Calculated properties

DFT (r2SCAN) run on tetragonal La-Fe-Al compound La6Fe9Al5 (space group I4/mcm, tetragonal) finished: bulk modulus = 60 GPa
DFT (r2SCAN) run on rhombohedral samarium bismuth oxide (SmBi3O6) (space group R3, rhombohedral) finished: bulk modulus = 62 GPa
DFT (r2SCAN) run on orthorhombic titanium hydride (Ti3H2) (space group Immm, orthorhombic) finished: bulk modulus = 126 GPa
r2SCAN+rVV10 run on orthorhombic trifluorosulfonium tetrafluoroborate ((SF3)(BF4)) (space group Pnma, orthorhombic) finished: bulk modulus = 15 GPa
DFT (r2SCAN) run on orthorhombic Ti-Ru-Al compound Ti5Ru6Al (space group Immm, orthorhombic) finished: bulk modulus = 230 GPa
DFT (r2SCAN) run on rhombohedral strontium nickel silicide (Sr2NiSi) (space group R3m, rhombohedral) finished: bulk modulus = 24 GPa
DFT (r2SCAN) run on TiTaN (space group P-3m1) finished: bulk modulus = 243 GPa
DFT (r2SCAN) run on Sr3Mg4Si4 (space group Immm) finished: bulk modulus = 51 GPa
DFT (r2SCAN) run on cubic Co-Ni-Al compound CoNi6Al (space group Fm-3m, cubic) finished: bulk modulus = 209 GPa
DFT (r2SCAN) run on orthorhombic strontium gallium arsenide (SrGaAs) (space group Pnma, orthorhombic) finished: bulk modulus = 45 GPa
DFT (r2SCAN) run on Co2Ni6Cu3 (space group R-3m) finished: bulk modulus = 206 GPa
DFT (r2SCAN) run on tetragonal lanthanum indium oxide (La2InO2) (space group I4/mmm, tetragonal) finished: bulk modulus = 56 GPa
r2SCAN+rVV10 run on orthorhombic Sr-Mg-In compound SrMg5In2 (space group Immm, orthorhombic) finished: bulk modulus = 38 GPa
r2SCAN+rVV10 run on rhombohedral Sb4S3 (space group R-3m, rhombohedral) finished: bulk modulus = 36 GPa
DFT (r2SCAN) run on triclinic Ca2PbSi3O9 (space group P-1, triclinic) finished: bulk modulus = 71 GPa
DFT (r2SCAN) run on orthorhombic Sr-Ni-Sn compound SrNiSn4 (space group Cmcm, orthorhombic) finished: bulk modulus = 57 GPa